Calculated properties

When the neutral H interstitial (Hᵢ) in Zr₃PdAu₂Zn₃ in #189 (27-atom supercell, elemental reference states) is calculated with DFT (LDA) (remark: doubtful: it includes the strain energy of another functional's geometry), the energy of formation is -0.51 eV.